[band alignment (HSE06, as a correction to r2SCAN)] LuAlO3 (Pnma), (100) surface, against: InP (remark: about 0.6 eV more on a face of like energy): barrier height for electron injection from InP (HSE06) = 4.16 eV
[band alignment (HSE06, as a correction to r2SCAN+rVV10)] La₂BiTaO₇ (Cmcm, #63), (011) surface, atoms: as cut, against: InP: barrier height for electron injection from InP (HSE06) = 0.62 eV, HSE06 valence band offset (hole barrier) from InP = 1.49 eV, barrier height min(Φ_e, Φ_h) from InP at the HSE06 level = 0.62 eV
[band alignment (HSE06, as a correction to r2SCAN)] La₂Zr₂O₇ pyrochlore, (211) surface: barrier height for electron injection from InP (HSE06) = 3.50 eV, HSE06 valence band offset (hole barrier) from InP = 0.80 eV, lower of the electron and hole barriers from InP (HSE06, most stable facet) = 0.80 eV
[band alignment (HSE06, as a correction to r2SCAN)] fergusonite LaNbO₄ (C2/c, #15), (010) surface, against: InP: barrier height for electron injection from InP (HSE06) = 1.68 eV, HSE06 valence band offset (hole barrier) from InP = 2.30 eV, lower of the electron and hole barriers from InP (HSE06, most stable facet) = 1.68 eV
[band alignment (HSE06, as a correction to r2SCAN)] Tm₂Hf₂O₇ (Ama2, #40), (110) surface, against: InP (remark: 4f levels left out): barrier height for electron injection from InP (HSE06) = 2.11 eV, HSE06 valence band offset (hole barrier) from InP = 1.88 eV, lower of the electron and hole barriers from InP (HSE06, most stable facet) = 1.88 eV